With r2SCAN, we obtain for Li4IrGe (Immm) an electrical resistivity of a square nanowire 8 nm wide at 300 K (r2SCAN) of 13.1 μΩ-cm. Calculations on Li2B3N3Br2 (P321) with HSE06 yield a theoretical E_gap of 5.0 eV. With r2SCAN, we obtain for LiB6C (Amm2) a magnetic moment per atom of 0.0 Bohr magnetons per atom. With a learned potential, Reuss's bound at 300 K, on a structure that the potential relaxed and DFT didn't, we obtain for Y3Rh (Pnma) a KR (300 K, MLIP) of 59.2 GPa.